Computed values

RbPt2Se3 (R-3m); r²SCAN; mean electron mass 0.38 electron masses
LaZnAl(110) surface (C2/m, No. 12), 3.9 Å thick; HSE; calculated band gap 0.0 eV
YAgIn5 (P4/mmm, No. 123), aluminum on the indium site (12-fold site), with 10% aluminum; r²SCAN; density of states within about 0.4 eV of the Fermi level 0.373 states/eV per atom
RuRhZnSn (F-43m, No. 216); r²SCAN; energy of formation -0.3 eV per atom